We ran r2SCAN+rVV10 on r2SCAN geometries on an extra aluminum atom in phosphosilicate glass with a 1:8 P-to-Si ratio (in charge state +2, E_F = (E_VBM + E_CBM)/2, averaged over the most favourable site per cell) (remark: not checked against measurements; the glass is a bond-switching model; charge or spin leaves the guest in some cells) and found that its solution energy with respect to elemental bulk Al is 0.73 eV and its formation energy with μ_Al set to the energy of an isolated Al atom is -3.00 eV. When an Nb atom dissolved interstitially in amorphous Ta36Si14N50 (relaxation started from the biggest holes in the network, averaged over sites) is calculated with PBEsol on r2SCAN geometries (remark: not checked against measurements; a learned potential made the glass; the glass settled further at some sites), the solution energy with respect to elemental bulk Nb is -0.62 eV. We ran r2SCAN+rVV10 on rescaled r2SCAN geometries on one O atom captured by the Sc monovacancy in scandium trialuminide [Pm-3m] (O coordination: 3 Al, incl. E_f(V_Sc) vs. elemental Sc, O source: H2O, H2 released) (remark: not checked against measurements) and found that its E_sol (no ZPE) is 1.65 eV and its solution energy including r2SCAN zero-point energy is 1.44 eV. When Bi dissolved interstitially in a-SiCN:H with 39% H (in charge state +1, E_F = (E_VBM + E_CBM)/2, averaged over the most favourable site per cell) is calculated with r2SCAN+rVV10 on r2SCAN geometries (remark: not checked against measurements; the glass is a bond-switching model; the glass settled further in some cells), the solution energy with respect to elemental bulk Bi is 2.50 eV and the formation energy with μ_Bi set to the energy of an isolated Bi atom is -0.05 eV. When a Co substitutional on C (Co_C) in molybdenum monocarbide [P-6m2] (chemical potentials bounded by the elemental phases or spontaneous vacancy formation, competing compounds not considered) is calculated with r²SCAN (remark: not checked against measurements), the defect formation energy of dissolved Co, Mo-rich chemical potentials, bulk Co reference is 4.75 eV and the defect formation energy of dissolved Co, C-rich chemical potentials, bulk Co reference is 5.18 eV. When one CO molecule in organosilicate glass (SiCOH) with two methyl groups to three Si (modelled as Si27C18O45H54) (at one cell's lowest site, centred 2.84 Å from the nearest atom of the undisturbed glass, closest contact O to H 2.72 Å) is calculated with PBE0-D3(BJ) on r2SCAN+rVV10 geometries (remark: not checked against measurements; the glass is a bond-switching model), the dissolution energy (referenced to the free gas, negative if favorable) is -0.27 eV. When an Cd atom dissolved interstitially in amorphous Al2O3 (for q = 0, averaged over cells with only the lowest-energy site of each counted) is calculated with PBEsol on r2SCAN geometries (remark: not checked against measurements; a learned potential made the glass), the solution energy with respect to elemental bulk Cd is 1.90 eV and the formation energy with μ_Cd set to the energy of an isolated Cd atom is 0.70 eV. We ran r2SCAN on r2SCAN+rVV10 geometries on one CO2 molecule in amorphous organosilica (SiCOH) with a quarter of its siloxane linkages replaced by Si-CH2-Si (represented by Si32C16O48H32) (guest in the most stable position of one cell, its centre 2.9 Å from the nearest atom of the empty glass, nearest guest–host pair O–H at 2.66 Å) (remark: not checked against measurements; the glass is a bond-switching model) and found that its dissolution energy (referenced to the free gas, negative if favorable) is -0.17 eV. When a-SiOₓ with x = 1.5 and one extra Sn atom (in charge state +2, E_F = (E_VBM + E_CBM)/2, averaged over the most favourable site per cell) is calculated with r²SCAN (remark: not checked against measurements; the glass is a bond-switching model), the solution energy with respect to elemental bulk Sn is 4.21 eV and the formation energy with μ_Sn set to the energy of an isolated Sn atom is 1.08 eV. When a W substitutional on Ti (W_Ti) in RuTi [Pm-3m] (chemical potentials bounded by the elemental phases or spontaneous vacancy formation, competing compounds not considered) is calculated with PBEsol on r2SCAN geometries (remark: not checked against measurements), the defect formation energy of dissolved W, Ru-rich chemical potentials, bulk W reference is 0.25 eV and the defect formation energy of dissolved W, Ti-rich chemical potentials, bulk W reference is 1.75 eV. We ran rev-vdW-DF2 on r2SCAN+rVV10 geometries on one Xe atom in amorphous SiCN:H with a hydrogen content of 39 at.% (simulation cell Si36N22C28H54) (guest in the most stable position of one cell, its centre 2.79 Å from the nearest atom of the empty glass, nearest guest–host pair Xe–H at 2.84 Å) (remark: not checked against measurements; the glass is a bond-switching model) and found that its dissolution energy (referenced to the free gas, negative if favorable) is -0.35 eV. We ran r2SCAN+rVV10 on rescaled r2SCAN geometries on one C atom captured by the Ni monovacancy in nickel monoaluminide [Pm-3m] (vacancy creation plus C insertion beside 1 Ni and 4 Al, CH4 dissociating to supply C and give off H2, removed Ni at the pure element's chemical potential) (remark: not checked against measurements) and found that its E_sol (no ZPE) is 5.04 eV and its solution energy including r2SCAN zero-point energy is 4.48 eV. We ran r²SCAN on In on Si's site in WSi2 [I4/mmm] (remark: not checked against measurements; may not be converged with the cell's size) and found that its In impurity formation energy, referenced to bulk In and bulk Si is 2.34 eV. We ran r²SCAN on one He atom captured by the Ti monovacancy in titanium disilicide [Fddd] (He with 10 Si and 4 Ti neighbors, including vacancy formation, chemical potentials from gaseous He and pure Ti) (remark: not checked against measurements) and found that its E_sol (no ZPE) is 5.40 eV and its E_sol (with ZPE) is 5.50 eV. When one H atom captured by the Ru monovacancy in ruthenium dioxide [P42/mnm] (H neighboring 1 O, incl. Ru vacancy formation, μ_H from H2(g), μ_Ru from pure Ru) is calculated with PBEsol on rescaled r2SCAN geometries (remark: not checked against measurements; run without spin, though r2SCAN would give the crystal moments; it has a very soft mode at the vacancy, so its vibrations are rough), the solution energy including r2SCAN zero-point energy is 1.79 eV. We ran RPBE on rescaled r2SCAN geometries on one O atom captured by the Ti monovacancy in titanium trialuminide [I4/mmm] (O coordination: 3 Al + 1 Ti, vacancy E_f included, O ref.: H2O with H2 evolved, Ti ref.: pure element) (remark: not checked against measurements) and found that its E_sol (no ZPE) is 2.04 eV and its solution energy including r2SCAN zero-point energy is 1.82 eV.